formula; space group; system; method; S (ne = 10¹⁹ cm⁻³, T = 600 K, τ⁻¹ ∝ DOS) [μV K⁻¹]; S (p = 10¹⁹ cm⁻³, T = 600 K, 1/τ ∝ DOS) [μV K⁻¹]
Zn5TeSe4; I-4m2; temperature: 600, bands: hse06, doping: 19; Boltzmann transport with scattering in proportion to the density of states (r2SCAN's bands fitted to HSE06's, with spin-orbit coupling); -100; 254